First-principles data

At the GGA-PBEsol level, trigonal Al₃Sc₂BN₆ (space group P3m1) (in the Ga₂Al₃BN₆ lattice) shows a mean electron effective mass of 0.64 electron masses.

At the rVV10 level, tetragonal ZrCuLi₂NaSe₄ (space group P-42m) shows a mean electron effective mass of 0.86 electron masses.

According to GGA-PBE, monoclinic Bi₃AgNa₂S₆ (space group C2/m) ((001) in-plane biaxial strain of +1%, no out-of-plane cell relaxation) has a mean electron effective mass of 0.24 electron masses.

At the GGA-PBEsol level, a sheet of Sn2SbPCl2 shows a mean electron effective mass of 0.12 electron masses.

According to GGA-PBE, tetragonal TiSnSr₂O₆ (space group P4/mmm) (remark: doubtful) has a mean electron effective mass of 0.68 electron masses.

At the GGA-PBEsol level, a 2D sheet of ordered Cd₀.₂₅Mg₀.₇₅O shows a mean electron effective mass of 0.53 electron masses.

At the r²SCAN level, orthorhombic AlSc₂N₃ (space group Immm) (+3% biaxial strain parallel to (001)) (remark: doubtful) shows a mean electron effective mass of 0.36 electron masses.

According to MS2, Tl2CdSnTe4 (space group I-42m) (+1.5% uniaxial strain along [110]) (remark: doubtful) has a mean electron effective mass of 0.20 electron masses.

According to GGA-PBEsol, rhombohedral Ga₃Sc₃YN₇ (space group R3m) (in the YSc₃In₃N₇ lattice) has a mean electron effective mass of 0.34 electron masses.

According to PBE+D3(BJ), cubic ZnLu₂S₄ (space group Fd-3m) has a mean electron effective mass of 0.21 electron masses.

According to PBEsol+D3(BJ), Cd2Cl3Br (space group P-6m2) has a mean electron effective mass of 0.22 electron masses.

At the PW91 level, tetragonal ordered Cd₀.₅Zn₀.₅Te (space group P-4m2) ((001) in-plane biaxial strain of -3%, no out-of-plane cell relaxation) shows a mean electron effective mass of 0.08 electron masses.

At the revPBE level, monoclinic Ti₃GeO₈ (space group Cm) (+1.5% biaxial strain parallel to (100)) shows a mean electron effective mass of 0.85 electron masses.

At the GGA-PBE level, monoclinic ordered Sn₀.₅Ge₀.₅Se₀.₂₅Te₀.₇₅ (space group Cm) shows a mean electron effective mass of 0.21 electron masses.

According to GGA-PBEsol, trigonal ordered Mg₀.₁₂₅Zn₀.₈₇₅O (space group P3m1) has a mean electron effective mass of 0.16 electron masses.

According to PBE+D3(BJ), trigonal Sn₂TiS₆ (space group P-3m1) has a mean electron effective mass of 0.98 electron masses.

According to r²SCAN, a 2D sheet of PtTe₂ has a mean electron effective mass of 0.38 electron masses.

According to revPBE+D3, orthorhombic Si₂N₂O (space group Cmc2₁) (under 5 GPa pressure) has a mean electron effective mass of 0.63 electron masses.

According to LDA, MgZn3O4 (space group Cc) (-3% biaxial strain in the (001) plane, other dimensions held) has a mean electron effective mass of 0.24 electron masses.

According to GGA-PBEsol, monoclinic ordered Cs₀.₅Rb₀.₅GeCl₃ (space group Pm) has a mean electron effective mass of 1.17 electron masses.

According to r²SCAN, cubic perovskite CdCsF₃ (space group Pm-3m) has a mean electron effective mass of 0.42 electron masses.

According to optB88-vdW, hexagonal ordered W₀.₅Mo₀.₅S₂ (space group P-6m2) ((0001) in-plane biaxial strain of +3%, no out-of-plane cell relaxation) has a mean electron effective mass of 0.62 electron masses.

According to GGA-PBEsol, trigonal In₂AlGa₃N₆ (space group P31m) (uniaxial strain ∥ [1-100]: +3%) has a mean electron effective mass of 0.13 electron masses.

According to LDA, a sheet of CdI2 has a mean electron effective mass of 0.42 electron masses.

According to GGA-PBE, orthorhombic ordered Sn₀.₅Ge₁.₅SiN₄ (space group Imm2) (+2% biaxial strain parallel to (001)) has a mean electron effective mass of 0.23 electron masses.

At the GGA-PBE level, orthorhombic ordered W₀.₅Mo₀.₅O₃ (space group Pmm2) (remark: doubtful: the gap is so narrow that the bands may be inverted) shows a mean electron effective mass of 0.23 electron masses.

According to GGA-PBE, orthorhombic ordered ZnS₀.₂Se₀.₆Te₀.₂ (space group Imm2) has a mean electron effective mass of 0.10 electron masses.

At the PBE+D3(BJ) level, InAlS3 (space group P63/mmc) shows a mean electron effective mass of 0.15 electron masses.

At the GGA-PBE level, tetragonal NbAlO₄ (space group P-4m2) (remark: doubtful) shows a mean electron effective mass of 0.72 electron masses.

At the LDA+SOC level, 2H-WTe₂ shows a mean electron effective mass of 0.38 electron masses.

At the LAK level, tetragonal ordered Cs₀.₅K₀.₅Br₀.₅I₀.₅ (space group P4mm) shows a mean electron effective mass of 0.37 electron masses.

According to AM05, orthorhombic ordered Sn₀.₂₅Ge₀.₅Si₀.₂₅O₂ (space group Immm) has a mean electron effective mass of 0.24 electron masses.